{"formula": "gas-phase dissociative ionization e⁻ + W(CO)4(PMe3) → W(CO)4⁺ + PMe3 + 2 e⁻", "xc": "B2GP-PLYP-D3(BJ)//ωB97X-D3(BJ)", "remark": "not checked against measurements", "thermochemical threshold energy at 0 K [eV]": 10.76}
{"formula": "gas-phase dissociative ionization e⁻ + Ti(MeCp)H3 → TiH3 + MeCp⁺ + 2 e⁻", "xc": "CCSD(T)//ωB97X-D3(BJ)", "remark": "not checked against measurements; some of this molecule's thresholds have a large triples correction; a ground state's spin is unsure", "thermochemical threshold energy at 0 K [eV]": 12.37}
{"formula": "electron-impact ionization of the gaseous tetrahydrofuran adduct of W(CO)5 yielding the THF cation, neutral W(CO)5 and 2 electrons", "case": "thf: tetrahydrofuran", "xc": "PBE0-D3(BJ)//ωB97X-D3(BJ)", "remark": "not checked against measurements", "thermochemical threshold energy at 0 K [eV]": 10.31}
{"formula": "gas-phase dissociative ionization e⁻ + SbCl2(OiPr) → SbCl2 + OiPr⁺ (rearranged) + 2 e⁻", "xc": "r²SCAN-D4//ωB97X-D3(BJ)", "remark": "not checked against measurements", "thermochemical threshold energy at 0 K [eV]": 8.71}
{"formula": "the gas-phase dissociative ionization e⁻ + GeCl3(SMe) → GeCl2(SMe)⁺ + Cl + 2 e⁻", "xc": "CCSD(T)//ωB97X-D3(BJ)", "remark": "not checked against measurements", "thermochemical threshold energy at 0 K [eV]": 11.43}
{"formula": "gas-phase ion-pair formation e⁻ + MnCp(CO)2(PF3) → MnCp(CO)(PF3)⁻ + CO⁺ + e⁻", "xc": "r²SCAN-D4//ωB97X-D3(BJ)", "remark": "not checked against measurements; the double hybrid and the other functionals disagree", "thermochemical threshold energy at 0 K [eV]": 14.59}
{"formula": "gas-phase dissociative electron attachment e⁻ + Mg(EtCp)F → MgF + EtCp⁻", "xc": "ωB97M-V//ωB97X-D3(BJ)", "remark": "not checked against measurements", "thermochemical threshold energy at 0 K [eV]": 1.82}
{"formula": "the gas-phase ion-pair formation e⁻ + IrCp(vtms)(CO) → IrCp(vtms)⁻ (rearranged) + CO⁺ + e⁻", "case": "vtms: vinyltrimethylsilane", "xc": "B2GP-PLYP-D3(BJ)//ωB97X-D3(BJ)", "remark": "not checked against measurements", "thermochemical threshold energy at 0 K [eV]": 15.59}
{"formula": "gas-phase ion-pair formation e⁻ + Cu(nacnac)(SMe2) → Cu(SMe2)⁻ (as loosely held pieces) + nacnac⁺ (rearranged) + e⁻", "case": "nacnac: N,N'-dimethyl-2,4-pentanediiminato", "xc": "r²SCAN-D4//ωB97X-D3(BJ)", "remark": "not checked against measurements; a ground state's spin is unsure", "thermochemical threshold energy at 0 K [eV]": 7.88}
{"formula": "gas-phase dissociative electron attachment e⁻ + AsMe2(NHtBu) → AsMe2 + NHtBu⁻", "xc": "r²SCAN-D4//ωB97X-D3(BJ)", "remark": "not checked against measurements", "thermochemical threshold energy at 0 K [eV]": 1.84}
{"formula": "gas-phase loss of neutral pyridine from Pt(CO)2(py) on electron-impact ionization, giving Pt(CO)2⁺ and 2 outgoing electrons", "case": "py: pyridine", "xc": "B2GP-PLYP-D3(BJ)//ωB97X-D3(BJ)", "remark": "not checked against measurements", "thermochemical threshold energy at 0 K [eV]": 9.90}
{"formula": "CF3CHF⁻ + CF3 channel of dissociative attachment to CF3CHFCF3 in the gas phase", "case": "parent molecule: 1,1,1,2,3,3,3-heptafluoropropane", "xc": "CCSD(T)//ωB97X-D3(BJ)", "remark": "not checked against measurements", "thermochemical threshold energy at 0 K [eV]": 2.54}